DFT results

According to r2SCAN meta-GGA, SnIn$_{2}$Y (111) [P4/mmm] has a work function φ of 3.9 eV.
At the r2SCAN meta-GGA level, Rh$_{2}$HfGd (331) [Fm$\bar{3}$m] shows a work function φ of 3.3 eV.
According to r2SCAN meta-GGA, the (107) surface of Cu8Ag [I4/mmm] has a work function φ of 4.7 eV.
According to r2SCAN+rVV10, PtBa$_{2}$Sb$_{2}$ (20$\bar{1}$) [C2/m] has a work function φ of 3.2 eV.
According to r2SCAN+rVV10, the (103) surface of EuNi2Sb2 [I4/mmm] has a work function φ of 4.1 eV.
According to r2SCAN meta-GGA, hexagonal GaNiMn (0001) [P6$_{3}$/mmc] has a work function φ of 3.7 eV.
According to r2SCAN meta-GGA, Zr$_{6}$ON (2$\bar{1}$$\bar{1}$3) [R$\bar{3}$] has a work function φ of 3.7 eV.
According to r2SCAN meta-GGA, InMgSc (10$\bar{1}$0) [P6$_{3}$/mmc] has a work function φ of 4.0 eV.
At the r2SCAN meta-GGA level, La$_{4}$B$_{2}$N$_{5}$ (111) [C2/m] shows a work function φ of 2.3 eV.
According to r2SCAN meta-GGA, the (001) surface of Y2Rh2In [Immm] has a work function φ of 2.7 eV.
According to r2SCAN meta-GGA, Al$_{2}$Ga$_{2}$Ce (112) [I4/mmm] has a work function φ of 4.0 eV.
At the r2SCAN+rVV10 level, Dy$_{3}$Nd (30$\bar{3}$1) [P6$_{3}$/mmc] shows a work function φ of 3.2 eV.
At the r2SCAN meta-GGA level, BiPd$_{6}$Zr (110) [Fm$\bar{3}$m] shows a work function φ of 4.2 eV.
At the r2SCAN meta-GGA level, the (101) surface of Th5Cu6 [Cmmm] shows a work function φ of 3.4 eV.
According to r2SCAN meta-GGA, the (01-18) surface of CdSn2As2 [R-3m] has a work function φ of 4.3 eV.
At the r2SCAN+rVV10 level, the (10-11) surface of YGa2 [P6/mmm] shows a work function φ of 4.2 eV.
According to r2SCAN meta-GGA, the (103) surface of LaRh5P2 [Immm] has a work function φ of 4.2 eV.
According to r2SCAN meta-GGA, the (110) surface of YNiSi2 [Cmcm] (no spin) has a work function φ of 3.2 eV.
According to r2SCAN meta-GGA, PdYTm (201) [Pnma] has a work function φ of 2.9 eV.
According to r2SCAN meta-GGA, the (11-20) surface of Ca3Pt2 [R-3] has a work function φ of 2.7 eV.
According to r2SCAN+rVV10, Ba$_{2}$LiNa$_{6}$ (001) [C2/m] has a work function φ of 2.8 eV.
At the r2SCAN meta-GGA level, OsW$_{2}$Ta$_{3}$ (010) [Cmmm] shows a work function φ of 4.7 eV.
At the DFT (PBEsol) level, Rh$_{3}$HfB (310) [Pm$\bar{3}$m] shows a work function φ of 4.6 eV.
At the r2SCAN meta-GGA level, the (31-2) surface of Y4Te3S2 [C2/m] shows a work function φ of 3.1 eV.